Calculated properties

Q: What does HSE06 give for Si substituting for Ga (3-fold site) in SrGa6 [P4/mmm] (1 in 24)?
A: The substitution energy E_sub is 0.66 eV.

Q: What does PBEsol give for Si substituting for As in HfCo₄As₂ [No. 136] (site fraction 1/8)?
A: The substitution energy E_sub is -0.68 eV.